DFT results

r²SCAN+rVV10 predicts that a two-dimensional (2D) nanosheet of ScInTe₃ [Cmc2₁] (1L) has a ΔEf of -0.9 eV per atom. DFT (LDA) predicts that MgBePb₂P₄ [I4̄] has a ΔEf of -0.1 eV per atom. SevenNet-l3i5 (machine-learned potential) gives Cd₄SeSTe₂ [I4̄] a ΔEf of -0.5 eV per atom. DFT-PBEsol predicts that K₂TeI₄ [I4/mmm] has a ΔEf of -1.0 eV per atom.